DFT results

We ran r²SCAN on a B interstitial (B$_{i}$) in Ta$_4$AlC$_3$ MAX phase (remark: with one C atom pushed out of its site) and found that its relaxation volume of one B interstitial is 6.5 Å^3.
We ran r²SCAN on a B interstitial (B$_{i}$) in L12 Cu$_3$Al and found that its relaxation volume of one B interstitial is 9.6 Å^3 and its difference in total cell magnetic moment (with minus without one interstitial B atom) is 0.00 Bohr magnetons.
When a B interstitial (B$_{i}$) in chromium dinitride (P6$_3$/mmc, no. 194) is calculated with r²SCAN, the relaxation volume of one B interstitial is 12.6 Å^3 and the difference in total cell magnetic moment (with minus without one interstitial B atom) is 3 Bohr magnetons.
We ran r²SCAN on interstitial B in Ba4AlSi3 (Pmm2) and found that its relaxation volume of one B interstitial is 25.4 Å^3 and its difference in total cell magnetic moment (with minus without one interstitial B atom) is 0.37 Bohr magnetons.